Calculated properties

compound; case; theory; remark; result
hydroxylated monoclinic HfO2(-111), with 2.3 terminal OH and 2.3 bridging OH per nm²; reaction O-H* + Hf(MeCp)2Me(OMe) → O-Hf(MeCp)2(OMe)* + CH4 (first ligand exchange), 1.31 nm² cell; transition-state theory on rev-vdW-DF2//r²SCAN+rVV10; "r2SCAN+rVV10 missed its lab check on barriers; a higher saddle may lie on the way; other bonds change too"; "log10 k (s⁻¹) for barrier crossing from the adsorbed state, 100 °C 5.9; log10 k (s⁻¹) for barrier crossing from the adsorbed state, 200 °C 7.5; log10 k (s⁻¹) for barrier crossing from the adsorbed state, 300 °C 8.5; log10 k (s⁻¹) for barrier crossing from the adsorbed state, 400 °C 9.2"
amorphous Al2O3 with 7.2 OH/nm²; "reaction O-H* + Mo(NtBu)2(NMe2)2 → O-Mo(NtBu)2(NMe2)* + HNMe2 (Mo(NtBu)2(NMe2)2 = bis(tert-butylimido)bis(dimethylamido)molybdenum) at a full inhibitor layer of ethanol (bound by EtOH + OH* → C2H5O* + H2O; 5.4 per nm²), less one molecule per cell,, A = 1.11 nm² per cell"; ωB97M-V//r²SCAN+rVV10; "not checked against measurements; one patch of a glass that a learned potential made; the slab has a lower form; the top may be a constrained point on the way into the layer"; "transition-state energy referenced to the reactants at infinite separation 1.14 eV; change in transition-state energy due to the inhibitor (inhibited − uninhibited, most favorable site on each) 2.39 eV"
pristine RuAl (110) facet; "surface Ru atom (bonded to 6 Al and 4 Ru, and to O of the adsorbate; level with the adsorbate-free surface's top heavy atom) beside intact adsorbed acetic acid, surface coverage 1.00 nm⁻²"; RPBE ΔSCF on r²SCAN+rVV10 geometries; "its lab check passed, but had no case like this; its calibration, in a metal, may not carry over"; Ru 3d5/2 binding energy (referenced to the Fermi level, calibrated to one measured line) 278.68 eV
β-Si3N4(0001) with 6.0 OH and 6.0 NH per nm²; bis(2,4-dimethylpentadienyl)ruthenium adsorbed, 1.50 nm² cell; r²SCAN+rVV10; the slab has a lower form; "adsorption-induced change in cell dipole moment, positive with the positive end outward 0.90 e Å; ΔE_ZPE of adsorption 0.04 eV; molar entropy of adsorption (harmonic) at 250 °C and 1 bar -188 J/(mol K)"
interstitial O in a non-crystalline In-Ga-Zn mixed oxide (In:Ga:Zn = 3:1:1 by moles of metal); at a site where it rests at charge 0 as a peroxide ion, with O bonded to Zn at 2.00 Å, In at 2.19 Å, In at 2.21 Å, and O bonded to In at 2.33 Å, In at 2.42 Å, Zn at 2.50 Å, In at 2.55 Å, Fermi level at the conduction band minimum, against ½O2; r²SCAN; "a learned potential made the glass; not checked against measurements, and a related check on crystals missed; one site in one model"; "formation energy at charge 0 0.83 eV; formation energy at charge -2 -0.13 eV"
α-cristobalite SiO2(101) with 4.9 single Si-OH groups per nm²; "reaction O-SiMe2(NMe2)* + H2O2 → O-SiMe(NMe2)(OMe)* + H2O (oxidant's insertion; following O-H* + SiMe2(NMe2)2 → O-SiMe2(NMe2)* + HNMe2; the grafted Si is bonded to one O of the surface), A = 1.63 nm² per surface cell"; transition-state theory on RPBE//r²SCAN+rVV10; "not checked against measurements; a structure isn't fully relaxed"; "decadic logarithm of the rate per available site in 1/s, from the gas phase over the barrier, at 1 Torr and 100 °C -19.9; decadic logarithm of the rate per available site in 1/s, from the gas phase over the barrier, at 1 Torr and 200 °C -15.3; decadic logarithm of the rate per available site in 1/s, from the gas phase over the barrier, at 1 Torr and 300 °C -12.3; decadic logarithm of the rate per available site in 1/s, from the gas phase over the barrier, at 1 Torr and 400 °C -10.2; log10 k (s⁻¹) for barrier crossing from the adsorbed state, 100 °C -10.2"
hydroxylated m-ZrO2(-111) with 4.5 bridging OH/nm²; "reaction C6H11O* + H2 → C6H12O + H* at a full inhibitor layer of 3-hexyne (bound by hexyne + H* → C6H11*; 3.0 per nm²), A = 1.33 nm² per cell"; HSE06-D3(BJ)//r²SCAN+rVV10; r2SCAN+rVV10 missed its lab check on layers' densities and losses; "reaction energy from the separated reactants to the adsorbed products 1.00 eV; reaction energy from the separated reactants to the separated products 2.02 eV; energy of desorption of the volatile product 1.02 eV"
amorphous oxide with a metal composition of In:Ga:Zn = 1:1:4; random O atom, no defects introduced; r²SCAN with half a core hole; "such values missed their lab check; a learned potential made the glass"; "⟨E_onset⟩ of the O K edge (mean of 32 sites, σ_abs = 0.25 Mb, broadening 1 eV, aligned to exp. ZnO peak) 532.01 eV; oxygen K-edge X-ray absorption threshold, lowest of 32 sites, taken where the cross section reaches 0.25 Mb with 1 eV broadening and calibration against the measured peak of ZnO 531.02 eV; upper end of the range of oxygen K-edge onsets across 32 sites (defined at 0.25 Mb, 1 eV spectral broadening, energy axis calibrated with the measured ZnO peak) 533.16 eV; 1σ width of the distribution of O K-edge absorption onset energies over 32 sites 0.51 eV; photon energy at which the O K-edge cross-section first reaches 0.25 Mb, averaged over the 6 sites bonded to 1 Ga and 2 Zn (1 eV broadening, calibrated to the measured ZnO peak) 532.02 eV; photon energy at which the O K-edge cross-section first reaches 0.25 Mb, averaged over the 4 sites bonded to 1 Ga and 3 Zn (1 eV broadening, calibrated to the measured ZnO peak) 532.50 eV"
aqueous cleavage of the Si-O bond of Si(CH3)2(CH2OC(O)(C(CH3)(=CH2)))-OCH2CH3 by acid hydrolysis with H3O⁺; 1 M etchant, 3 more waters treated explicitly, associative channel; PBE0-D3(BJ)/SMD//B3LYP-D4; this method missed its lab check; "maximum Gibbs energy rise from the reactants or any minimum to a later transition state at 25 °C 69.3 kJ/mol; common logarithm of the transition-state theory (TST) rate per bond per second in 1 molar etchant at 25 °C 0.6"
the gas-phase dissociative ionization e⁻ + IrO2Br2 → IrOBr2⁺ + O + 2 e⁻; -; B2GP-PLYP-D3(BJ)//ωB97X-D3(BJ); "not checked against measurements; spin-contaminated"; thermochemical onset at 0 K 12.22 eV
pristine TiN (100) facet; "C atom (in C2H6N; bonded to 3 H and N; one of 2 alike) of the adsorbed product of the step SiMe2(NMe2)2 → SiMe2(NMe2)* + NMe2*, surface coverage 0.86 nm⁻²"; RPBE ΔSCF on r²SCAN+rVV10 geometries; "its lab check passed, but had no case like this; the product may have lower forms; the hole is probably overscreened in this small cell"; C 1s binding energy (referenced to the Fermi level, calibrated to one measured line) 286.06 eV
polar Pca2₁ ZrO2 containing Sr on 3.12% of cation sites together with compensating O-site vacancies on 1.56% of O sites; in-plane cell vectors of the polar phase's (111) plane scaled by 0% biaxial strain, own orientation of lowest energy, one special quasi-random Zr31SrO63 cell; LDA; not checked against measurements; relative energy with respect to the ferroelectric Pca2_1 film 0.0 meV per formula unit